First-principles data

Compound  Symmetry  System  Method  Remark  Result
orthorhombic CrTaTi  Imma, #74  -  HSEsol  -  calculated band gap 0.00 eV
trigonal Bi4In2CuAu  P3m1, #156  (0001) biaxial strain, ε = +0.5%  DFT-PBEsol  -  volume 26.9 Å³/atom
monoclinic AlScGa2O6  C2/m, #12  at the lattice parameters of Lu2ScAlO6  DFT-HSE06  -  mean distance to the nearest neighbour 1.908 Å; mean distance from the Ga site to its 5 nearest neighbours 2.036 Å
orthorhombic Nb3TiP4  Pmm2, #25  -  DFT-r2SCAN  -  calculated band gap 0.00 eV
monoclinic FeTiTa4  C2/m, #12  -  PBEsol+DMFT  -  largest lasting moment of a d shell in the paramagnet 0.269 μB; largest instantaneous moment of a d shell 1.783 μB; mass enhancement of the quasiparticles 1.141
tetragonal ZnV8  I4/mmm, #139  -0.5% strain applied along the [100] axis  DFT-PBEsol  doubtful: the average over energy may be far from the value at the Fermi level itself, and can even change the other way  density of states within about 0.2 eV of the Fermi level 1.210 states/eV per atom
monoclinic CdAg2SiS3Te  Cm, #8  +2.4% biaxial (001) strain at constant perpendicular cell length  PET-MAD-S 1.6 (machine-learned potential)  -  energy relative to the unstrained cell 8.806 meV/atom; mean in-plane stress, positive in tension 2.337 GPa
trigonal Fe2Si  P-3m1, #164  moments aligned ferromagnetically  OFR2  -  density of states within about 0.4 eV of the Fermi level 0.535 states/eV per atom; spin polarisation near the Fermi level 44.29 %; largest spin moment on one atom 2.575 μB
monoclinic In2Cu4AgNi5  Cm, #8  -  SOGGA  doubtful: it includes the strain energy of another functional's geometry  formation energy 0.02 eV/atom
orthorhombic TiZr2Ge6  C222, #21  -  DFT-r2SCAN  -  volume 17.4 Å³/atom
HfV3Ga2C2  P3m1  -  PET-OMAD-S (machine-learned potential)  -  volume 12.6 Å³/atom
trigonal SnP2O6F2  P-3, #147  -  SevenNet-0+D3(BJ) (machine-learned potential)  -  shear modulus (Hill average) 17.92 GPa; Young's modulus (Hill average) 41.27 GPa; elastic constant C11 75.16 GPa; elastic constant C12 -0.30 GPa; elastic constant C13 9.54 GPa; elastic constant C33 18.89 GPa
CsRbO2  Aem2  C2 order with 50% unlike pairs  DFT-HSE06  -  volume 24.5 Å³/atom
Co2Ga2Se5  P-3m1  -  HISS  -  magnetic moment 0.22 μB/atom
tetragonal AlGaCo  P42/mmc, #131  +2% strain applied along the [001] axis  PBEsol+DMFT  -  largest lasting moment of a d shell in the paramagnet 0.118 μB; largest instantaneous moment of a d shell 1.345 μB; mass enhancement of the quasiparticles 1.232
monoclinic C3H9ClSi  P21/m, #11  -  DFT (LDA)  -  electron effective mass 0.55 m_e